First-principles data

Formula	Symmetry	System	Theory	Lattice parameter a [Å]	Cell length b [Å]	c [Å]	Crystallographic density Dx [g cm⁻³]	Mean NN distance [Å]	d_min(O–first shell) [Å]
TiSi2O6	No. 21	-1.5% biaxial strain in the (100) plane	PBEsol	5.255	9.314	5.754	2.358	1.646	1.626